Computed values

* layered hexagonal GaN alloyed with Mg and Hf (8.33% and 8.33% of the cation sublattice, respectively), flat layers imposed, pinned to the wurtzite polymorph's (0001) surface mesh, biaxial in-plane strain of -2%, cation disorder from a single Ga40Mg4Hf4N48 SQS: DFT-PBEsol (remark: not checked against measurements) unit-cell parameter a 3.169 Å, cell length c 5.223 Å
* Pca2₁ ZrO2 with 3.12% Y on cation sites and 1.56% H on anion sites, zero stress, one Zr31YO63H special quasirandom structure (SQS): r²SCAN+rVV10 (remark: not checked against measurements) unit-cell parameter a 5.274 Å, unit-cell edge b 5.068 Å, cell length c 5.093 Å
* wurtzite Al0.67Sc0.33N with Ca on 4.17% of the cation sites and Hf on 4.17% of the cation sites, stress-free, one quasi-random Al28Sc16Hf2Ca2N48 cell: DFT-PBEsol (remark: not checked against measurements) unit-cell parameter a 3.321 Å, cell length c 4.985 Å
* Li+Zr co-substituted GaN in the zinc blende structure (cation site fractions: Li 12.5%, Zr 25%), zero stress, one Ga30Zr12Li6N48 special quasirandom structure (SQS): r²SCAN+rVV10 (remark: not checked against measurements) unit-cell parameter a 4.628 Å
* layered hexagonal AlN alloyed with Sr and Ge (8.33% and 8.33% of the cation sublattice, respectively), flat layers imposed, zero stress, one Al40Sr4Ge4N48 special quasirandom structure (SQS): DFT (LDA) (remark: not checked against measurements) unit-cell parameter a 3.360 Å, cell length c 4.243 Å
* w-ZnS:Mg with Mg at 41.7% of cation sites, zero stress, one Zn28Mg20S48 special quasirandom structure (SQS): r²SCAN+rVV10 (remark: not checked against measurements) unit-cell parameter a 3.882 Å, cell length c 6.326 Å
* perovskite CaTiO3 with 1 Bi for Ca and 1 Sc for Ti in 8 formula units, one quasi-random cell, stress-free, space group P1, pseudocubic axes a ≤ b ≤ c: r²SCAN+rVV10 (remark: not checked against measurements) cell parameter a 3.837 Å, cell parameter along the b axis 3.844 Å, unit-cell dimension c 3.847 Å, formula-unit volume 56.71 Å3
* w-ZnO:Cd with Cd at 8.33% of cation sites, (0001) film, +3% epitaxial strain, one Zn44Cd4O48 SQS supercell: r²SCAN+rVV10 (remark: not checked against measurements) unit-cell parameter a 3.354 Å, cell length c 5.044 Å
* Pca21 ZrO2 with S replacing 1.56% of the anions, Zr32O63S periodic cell, no epitaxial constraint, relaxed lattice: DFT-HSE06 (remark: not checked against measurements) unit-cell parameter a 5.285 Å, unit-cell edge b 5.076 Å, cell length c 5.091 Å
* rutile TiO2 with 2 Ga for Ti and 1 O vacancy in 8 formula units, lowest arrangement found, (101) film clamped to the lattice of IrO2, space group P1, the ideal rutile cell's axes: DFT-PBEsol (remark: not checked against measurements; for one orientation of the dopants; the film keeps a shear from its dopants' order) cell parameter a 4.629 Å, cell parameter along the b axis 4.475 Å, unit-cell dimension c 2.982 Å
* layered hexagonal GaN alloyed with Mg and Ti (16.7% and 16.7% of the cation sublattice, respectively), flat layers imposed, pinned to the wurtzite polymorph's (0001) surface mesh, biaxial in-plane strain of 0%, cation disorder from a single Ga32Mg8Ti8N48 SQS: DFT-PBEsol (remark: not checked against measurements) unit-cell parameter a 3.233 Å, cell length c 4.804 Å
* layered hexagonal (held flat) ZnO with S on 4.17% of the anion sites, stress-free, Zn48O46S2 cell: DFT (LDA) (remark: not checked against measurements) unit-cell parameter a 3.386 Å, cell length c 4.497 Å